compound	space group	case	theory	remark	result	measured
HfWO4 (010)	Cmmm	3.5-Å-thick slab	DFT (PBEsol)	-	near-Fermi-level density of states (DOS, window half-width ≈ 0.2 eV) 0.471 states/eV per atom	-
In2Al2P3As	Pm	Si substituting for As, 1 in 4	DFT (r2SCAN)	-	unit-cell edge length a 6.988 Å; b lattice parameter 4.027 Å; cell parameter along the c axis 7.084 Å; average distance from the dopant site to its 4 nearest neighbors 2.483 Å; per-atom volume change ΔV/V0 -0.221 %	-
TiO2	-	(100) film, about 9 Å thick	DFT (PBEsol)	-	ionization potential (IP) 7.71 eV	-
α-quartz SiO2	P3121	(10-10) surface, 5.7 Å film	DFT-LDA	doubtful: it includes the strain energy of another functional's geometry	specific surface energy 2.16 J/m²	surface energy 1 J/m² (quartz, single crystal, (10-10) face)